DFT results

* cesium rubidium silver selenide CsRbAg6Se4 (space group Cm, monoclinic): revTPSS (remark: doubtful: it includes the strain energy of another functional's geometry) CsAg3Se2–RbAg3Se2 mixing energy (C2/m endmembers as reference) 1.418 meV/atom